Crystal, Symmetry, System, Functional, Result, measured
GeSi₅C₅Sn, No. 143, -, PBE, lattice constant a 5.709 Å; lattice constant c 5.451 Å; density 4.229 g/cm³; mean distance to the nearest neighbour 1.974 Å, -
WTiO₄, No. 65, -, PBE, lattice constant a 6.677 Å; lattice constant b 6.918 Å; lattice constant c 2.869 Å; density 7.412 g/cm³; mean distance to the nearest neighbour 1.989 Å; shortest distance from O to its first shell of neighbours 1.968 Å, -
WMoS₂Se₂, No. 187, (0001) plane strained biaxially by -3%, PBE+D3(BJ), lattice constant a 3.118 Å; lattice constant c 12.55 Å; density 7.889 g/cm³; mean distance to the nearest neighbour 2.452 Å; shortest distance from W to its first shell of neighbours 2.511 Å; longest distance from W to its first shell of neighbours 2.511 Å, -
MoZrS₄, No. 65, external pressure of 2 GPa, r2SCAN, lattice constant a 8.450 Å; lattice constant b 8.527 Å; lattice constant c 3.429 Å; density 4.239 g/cm³; mean distance to the nearest neighbour 2.417 Å; shortest distance from Mo to its first shell of neighbours 2.386 Å, -
GaAl₂N₃, No. 8, -3.6% axial strain in the [100] direction, PBE, lattice constant a 11.16 Å; lattice constant b 3.183 Å; lattice constant c 7.535 Å; density 4.249 g/cm³; mean distance to the nearest neighbour 1.899 Å; shortest distance from Al to its first shell of neighbours 1.880 Å, -
Hf2AgCd, P4mm, +3% biaxial strain in the (001) plane, PBE, lattice constant a 3.295 Å; lattice constant c 7.827 Å; density 11.28 g/cm³; mean distance to the nearest neighbour 2.983 Å; shortest distance from Ag to its first shell of neighbours 2.934 Å; longest distance from Ag to its first shell of neighbours 3.295 Å, -
Ga₂NP, No. 156, (0001) plane strained biaxially by -1%, PBE, lattice constant a 3.518 Å; lattice constant c 5.931 Å; density 4.817 g/cm³; mean distance to the nearest neighbour 2.083 Å; shortest distance from Ga to its first shell of neighbours 1.978 Å; longest distance from Ga to its first shell of neighbours 2.382 Å, -
ordered Bi₂S₁.₅Te₁.₅, No. 160, (0001) plane strained biaxially by +0.5%, PBE+D3(BJ), lattice constant a 4.207 Å; lattice constant c 57.35 Å; density 7.448 g/cm³; mean distance to the nearest neighbour 2.957 Å; shortest distance from S to its first shell of neighbours 2.779 Å; longest distance from S to its first shell of neighbours 3.009 Å, -
Ti3Cr3S, Cm, +1.6% biaxial strain in the (010) plane, LDA, lattice constant a 4.921 Å; lattice constant b 7.527 Å; lattice constant c 5.074 Å; density 5.868 g/cm³; mean distance to the nearest neighbour 2.291 Å; shortest distance from Ti to its first shell of neighbours 2.379 Å, -
Ba2TiSnO6, Fm-3m, at 3 GPa, r2SCAN, lattice constant a 8.086 Å; density 6.749 g/cm³; mean distance to the nearest neighbour 2.161 Å; shortest distance from Ba to its first shell of neighbours 2.859 Å; longest distance from Ba to its first shell of neighbours 2.859 Å; change in volume -1.688 %, -
cobalt (Co), No. 225, moments aligned ferromagnetically, PBE, lattice constant a 3.518 Å; density 8.990 g/cm³; mean distance to the nearest neighbour 2.488 Å, "Co (α, fcc, Fm-3m): a = 3.548 Å (phase not stable at room temperature, measurement temperature unclear); Co (β, fcc (A1), Fm-3m): density 8.7 g/cm³ (291 K)"
omega-phase titanium, -, external pressure of 2 GPa, PBE, lattice constant a 4.549 Å; lattice constant c 2.814 Å; density 4.728 g/cm³; mean distance to the nearest neighbour 2.689 Å; shortest distance from Ti to its first shell of neighbours 2.626 Å; longest distance from Ti to its first shell of neighbours 2.980 Å, "Ti (P63/mmc) at ambient pressure: density 4.5 g/cm³ (298 K); Ti (ω, P6/mmm) at ambient pressure: a = 4.625, c = 2.813 Å"
Co₂AuCu₃Sn₆, No. 149, -, PBEsol, lattice constant a 7.027 Å; lattice constant c 5.127 Å; density 9.223 g/cm³; mean distance to the nearest neighbour 2.561 Å; shortest distance from Co to its first shell of neighbours 2.559 Å; longest distance from Co to its first shell of neighbours 2.630 Å, -
ZrSe2, -, sheet, PBEsol, lattice constant a 3.740 Å; mean distance to the nearest neighbour 2.676 Å; height between the outermost atoms 3.161 Å, -
IrNi₃Ge₂Si₂, No. 6, (100) plane strained biaxially by +3%, PBEsol, lattice constant a 5.126 Å; lattice constant b 3.514 Å; lattice constant c 6.020 Å; density 8.724 g/cm³; mean distance to the nearest neighbour 2.346 Å; shortest distance from Ge to its first shell of neighbours 2.369 Å, -
K₂SnGeCl₆, No. 6, -, r2SCAN, lattice constant a 5.713 Å; lattice constant b 6.977 Å; lattice constant c 7.844 Å; density 2.665 g/cm³; mean distance to the nearest neighbour 2.583 Å; β of the conventional cell 106.0 °, -